## chalcopyrite magnesium silicon arsenide
r²SCAN results
polaron effective mass m_p* (holes): 0.37 m0

## ordered Mg0.5Zn0.5SnAs2 (I-4)
r²SCAN+rVV10 and r²SCAN results
polaron effective mass m_p* (holes): 0.43 m0

## La3NSe3 (Pnma)
r²SCAN+rVV10 and r²SCAN results
polaron effective mass m_p* (holes): 1.2 m0

## fergusonite holmium orthoniobate
r²SCAN results
polaron effective mass m_p* (holes): 6.7 m0

## BaNiO6Te (P312)
r²SCAN+U results
polaron effective mass m_p* (holes): 19 m0

## Ho2S5Zr (Pnma)
r²SCAN results
polaron effective mass m_p* (holes): 0.75 m0

## AgAlMg2Se4 (I-42m)
r²SCAN+rVV10 and r²SCAN results
polaron effective mass m_p* (holes): 2.9 m0

## CuInSe4Sn (I-4)
r²SCAN+rVV10 and r²SCAN results
polaron effective mass m_p* (holes): 0.70 m0

## SiP2O7 (silicon diphosphate) (P63/m)
r²SCAN results
polaron effective mass m_p* (holes): 9.9 m0

## Be2Si2As3P (C2)
r²SCAN results
polaron effective mass m_p* (holes): 0.39 m0

## RhF3 (rhodium(III) fluoride) (Fd-3m)
r²SCAN results
polaron effective mass m_p* (holes): 8.3 m0

## BO2SeY (Cmc21)
r²SCAN results
polaron effective mass m_p* (holes): 2.2 m0

## low-cristobalite aluminium orthophosphate (C2221)
r²SCAN results
polaron effective mass m_p* (holes): 11 m0

## AuGaTi (F-43m)
r²SCAN results
polaron effective mass m_p* (holes): 1.7 m0

## ordered In0.5Al0.5Sb (I-42d)
r²SCAN+rVV10 and r²SCAN results
polaron effective mass m_p* (holes): 0.37 m0

## Cu3S2Se2V (Cmm2)
r²SCAN results
polaron effective mass m_p* (holes): 0.79 m0